DFT results

Crystal; Case; Functional; Vibrational zero-point energy [kJ/mol]; Coordination number of lead
Pb(C6H4O2)2²⁻ ion in water solution; "distorted seesaw, singlet, ligand bound by 4 phenolic O; ligand, in any protonation state: catecholate"; B3LYP-D4/C-PCM with no outer waters; 446.7; 4